DFT results

1. trigonal ZrNb₃Al₂C₂ [P3m1]: DFT (LDA) DOS near EF (about ±0.2 eV) 0.396 states/eV per atom
2. RuPt [R-3m]: HSE12s DOS near EF (about ±0.2 eV) 0.758 states/eV per atom, ⟨vF⟩ 6.851 10⁵ m/s